With r²SCAN, we obtain for TmCuAs2 in I4/mmm a density ρ of 8.76 g/cc, an energy relative to the most stable decomposition products of 19 meV atom⁻¹ and a DOS at E_F of 0.17 per eV per atom.

Calculations on K3Bi7Se12 in P-3 with r2SCAN+rVV10 yield a density ρ of 5.74 g/cc, an energy relative to the most stable decomposition products of 109 meV atom⁻¹ and an E_coh per atom of 3.01 eV per atom.

With r²SCAN, we obtain for MgRhSb in F-43m, cubic a density ρ of 6.93 g/cc, an energy relative to the most stable decomposition products of 31 meV atom⁻¹, an E_coh per atom of 3.81 eV per atom and a DOS at E_F of 0.56 per eV per atom.

With r²SCAN, we obtain for LaInF6 in P2_1/m, monoclinic a density ρ of 5.18 g/cc, an energy relative to the most stable decomposition products of 40 meV atom⁻¹ and an E_coh per atom of 5.07 eV per atom.

Calculations on CrFeSb4 in P2/m, monoclinic with r²SCAN yield a density ρ of 7.49 g/cc, an energy relative to the most stable decomposition products of 70 meV atom⁻¹, an E_coh per atom of 3.03 eV per atom and a DOS at E_F of 0.53 per eV per atom.

With r2SCAN+rVV10, we obtain for KBaBiO4 in I4mm, tetragonal a density ρ of 6.30 g/cc, an energy relative to the most stable decomposition products of -22 meV atom⁻¹ and an E_coh per atom of 4.34 eV per atom.

With r²SCAN, we obtain for BeAl4B2O10 in P-1, triclinic a density ρ of 3.75 g/cc, an energy relative to the most stable decomposition products of 71 meV atom⁻¹ and an E_coh per atom of 6.47 eV per atom.

With r²SCAN, we obtain for YbCo2Ge2 in I4/mmm, tetragonal a density ρ of 9.35 g/cc, an energy relative to the most stable decomposition products of -61 meV atom⁻¹, an E_coh per atom of 4.32 eV per atom and a DOS at E_F of 0.60 per eV per atom.

With r²SCAN, we obtain for SrRhGa in P4/nmm, tetragonal a density ρ of 6.02 g/cc, an energy relative to the most stable decomposition products of -40 meV atom⁻¹, an E_coh per atom of 4.06 eV per atom and a DOS at E_F of 0.21 per eV per atom.

Calculations on delafossite AgScO2 with r²SCAN yield a density ρ of 5.57 g/cc, an energy relative to the most stable decomposition products of -32 meV atom⁻¹ and an E_coh per atom of 5.64 eV per atom.

Calculations on Ba2Sb in P6_3/mmc, hexagonal with r2SCAN+rVV10 yield a density ρ of 5.66 g/cc, an energy relative to the most stable decomposition products of 125 meV atom⁻¹, an E_coh per atom of 3.41 eV per atom and a DOS at E_F of 0.80 per eV per atom. Experimentally, Ba2Sb (La2Sb type, I4/mmm) has a density of 5.23 g/cm³ (X-ray diffraction).

With r²SCAN, we obtain for Rh6B6H in P-62m, hexagonal (nonmagnetic calculation) a density ρ of 9.20 g/cc, an E_coh per atom of 5.79 eV per atom and a DOS at E_F of 0.139 per eV per atom.